DFT results

BEEF-vdW predicts that cubic Sb5Se8 (No. 216) has a density of states within about 0.4 eV of the Fermi energy of 0.240 states/eV per atom.
DFT-LDA gives a Se dopant on a P site in cubic V3P (No. 223) (1 in every 8 substituted) a density of states within about 0.4 eV of the Fermi energy of 0.715 states/eV per atom.
DFT-LDA gives a neutral C interstitial in ScZnGaAl (Pmmm) (32-atom cell) a density of states within about 0.4 eV of the Fermi energy of 0.318 states/eV per atom.
SOGGA gives a neutral Cu-on-Pt antisite in Pt2NiCu5 (Pbam) (32-atom cell) a density of states within about 0.4 eV of the Fermi energy of 0.769 states/eV per atom.
SG4 predicts that a neutral interstitial N atom in hexagonal TaNi7 (No. 187) (24-site supercell) has a density of states within about 0.4 eV of the Fermi energy of 1.156 states/eV per atom.
HSE12s gives a neutral Pt vacancy (next to 4 Mo and 8 Pt) in MgMoPt6 (P4/mmm) (32-atom cell) a density of states within about 0.4 eV of the Fermi energy of 0.462 states/eV per atom.
r2SCAN+SOC predicts that tetragonal YbNi2B2C (No. 139) (remark: doubtful: the average over energy may be far from the value at the Fermi level itself, and can even change the other way) has a density of states within about 0.4 eV of the Fermi energy of 1.545 states/eV per atom.
GFN1-xTB (tight binding) predicts that 1T-NbSe2 (No. 164) has a density of states within about 0.4 eV of the Fermi energy of 1.030 states/eV per atom.
HSE06 hybrid DFT gives a Sc dopant on a Ti site in cubic TiPtCu4 (No. 216) (1 in every 4 substituted) a density of states within about 0.4 eV of the Fermi energy of 0.364 states/eV per atom.
rev-vdW-DF2 predicts that an In dopant on an Ir site (8-fold site) in tetragonal Ti2FeIr2PdAl2 (No. 115) (1 in every 8 substituted) has a density of states within about 0.4 eV of the Fermi energy of 0.549 states/eV per atom, a spin polarization ratio near the Fermi energy of 27.57 %, a total magnetization of the cell of 2.753 μ_B and a largest local spin magnetic moment μ_spin of 1.018 μ_B.
HLE17 gives a neutral Fe antisite on the Rh site in cubic CrFe4Rh (No. 216) (24-site supercell) a density of states within about 0.4 eV of the Fermi energy of 0.946 states/eV per atom, a spin polarization ratio near the Fermi energy of -16.51 %, a total magnetization of the cell of 62.94 μ_B and a largest local spin magnetic moment μ_spin of 3.643 μ_B.
HISS predicts that tetragonal SrMg2Rh2 (No. 139) has a density of states within about 0.4 eV of the Fermi energy of 0.281 states/eV per atom.